DFT results

When Rb2CsScF6 in I4/m (-2.4% biaxial strain in the (110) plane) is calculated with DFT (LDA) (remark: doubtful), the directionally averaged hole effective mass (harmonic mean) is 2.671 m₀. We ran DFT-r2SCAN on Pb2ZrSnO6 in P4mm and found that its directionally averaged hole effective mass (harmonic mean) is 0.996 m₀. We ran DFT-PBE on Ca2TiGeO6 in R3 (remark: doubtful) and found that its directionally averaged hole effective mass (harmonic mean) is 2.351 m₀. We ran DFT-r2SCAN on ordered HfSn0.5Si0.5O4 in Immm and found that its directionally averaged hole effective mass (harmonic mean) is 1.979 m₀ and its relative energy E_rel (reference: Cmm2 ordering) is -5.189 meV per atom. We ran DFT-r2SCAN on TaNSe in C2/m and found that its directionally averaged hole effective mass (harmonic mean) is 0.852 m₀. When M'-yttrium tantalate is calculated with GLLB-SC, the directionally averaged hole effective mass (harmonic mean) is 2.106 m₀. When Hf2TiO6 in P-3m1 is calculated with SCAN, the directionally averaged hole effective mass (harmonic mean) is 0.691 m₀. When ordered Mg0.75Zn0.25O in P3m1 ((11-20) in-plane biaxial strain of +1.5%) is calculated with PBE+D4, the directionally averaged hole effective mass (harmonic mean) is 1.041 m₀. When Al3PAs2 in P3m1 is calculated with DFT-PBE, the directionally averaged hole effective mass (harmonic mean) is 0.266 m₀. When ordered Ga0.5Al0.5N in P3m1 is calculated with GLLB-SC, the directionally averaged hole effective mass (harmonic mean) is 0.658 m₀. When Sc2InN3 in P-3m1 (+1% uniaxial deformation along [0001]) is calculated with r2SCAN+D3(BJ), the directionally averaged hole effective mass (harmonic mean) is 0.420 m₀. We ran DFT-PBE on YAlN2 in I41/amd and found that its directionally averaged hole effective mass (harmonic mean) is 0.434 m₀.